Simulation summary

DFT-HSE06 gives a pair made of lanthanum incorporated on the hafnium sublattice and tantalum incorporated on the hafnium sublattice (LaHf–TaHf) in ferroelectric orthorhombic HfO2 (lowest-energy structure taken separately for each charge) (remark: its two charges lie on unlike sites or axes; not checked against measurements) an E(0/-1) - E_VBM of 4.80 eV, a dε(0/-1)/dP, referenced to the VBM of 12 meV/GPa and a pressure coefficient of the energy separation from the (0/-1) level up to the CBM of -3 meV/GPa. r²SCAN+rVV10 gives the ligand transfer F* + HCl → Cl* + HF, which hands Cl to a top Hf atom (originally bonded to 6 F) on HfF4(-111) surface (surface unit cell of 1.78 nm²) an interatomic Cl-Hf distance in the activated complex (bond made by the reaction) of 2.63 Å, an interatomic H-F distance in the activated complex (bond made by the reaction) of 1.28 Å, an interatomic H-Cl distance in the activated complex (bond cleaved by the reaction) of 1.45 Å, an interatomic F-Hf distance in the activated complex (bond cleaved by the reaction) of 2.05 Å and a lower bound on the imaginary frequency of the transition state of 307 1/cm. DFT-r2SCAN predicts that the Ni-doped Σ3(110) twist grain boundary in bcc molybdenum (solute concentration at the boundary of 1 atom/0.84 nm²) (remark: not checked against measurements) has a FS segregation energy with the solute in its most stable site on either fracture surface, substitutional site in bulk Mo as zero (negative = bound) of -0.78 eV. DFT-HSE06 gives a pair made of zinc incorporated on the aluminum sublattice and a vacancy on the aluminum sublattice (ZnAl–VAl) in sapphire (Al2O3) (charge -1, spin 3/2, about C1 symmetry, nucleus: O with 3 Al at 1.87 to 1.93 Å, 3.26 Å from the atom with the most spin) (remark: the ground state is unsure) a ¹⁷O principal hyperfine coupling constant (smallest in magnitude) of 24.1 MHz, an oxygen-17 hyperfine interaction tensor eigenvalue with the middle absolute value of 24.2 MHz, an oxygen-17 hyperfine interaction tensor eigenvalue farthest from zero of -97.7 MHz and a core spin-polarisation contribution to A_iso(¹⁷O) of 34.0 MHz.